reaction Al(acac)(CH3)2* → Al(CH3)2* + acac* on Ru(0001), acac: acetylacetonate
functional: optB88-vdW//rev-vdW-DF2
remark: this method puts whole depositions too far uphill; a pose with a barely broken bond is lower
reaction energy (each species adsorbed separately): 0.81 eV